First-principles data

Q: What does r2SCAN+rVV10 give for a surface Hf atom (bonded to 6 O; 0.9 Å below the adsorbate-free surface's top heavy atom) beside intact adsorbed BCl3 on bare m-HfO2(001) surface (adsorption density 0.95 nm⁻²) (remark: the surface is metastable, as it has a lower form; at best metastable, as a reacted form is lower; a bond of the surface opens)?
A: The smallest bonded Hf–O distance is 2.01 angstrom and the maximum bond distance r_max(Hf–O) is 2.25 angstrom.

Task: estimate the GGA-PBEsol result for the band of the torsion of OH bonded to Si (mixed with the Hf-C stretch of CH3 bonded to Hf; one mode per cell) at the reacting site after the step O-H* + Hf(MeCp)2Me(OMe) → O-Hf(MeCp)2Me* + MeOH on Q³ α-cristobalite SiO2(101) surface (4.9 SiOH nm⁻²) (in-plane cell area of 1.6 nm²) (remark: such values missed their lab check in r2SCAN+rVV10; the product may have lower forms).
Answer: harmonic wavenumber 519 cm⁻¹